Calculated properties

Calculations on Hf3Co2Ni2Si5 [Pmm2] (at 12 GPa) with HSE06 yield a calculated band gap of 0.00 eV.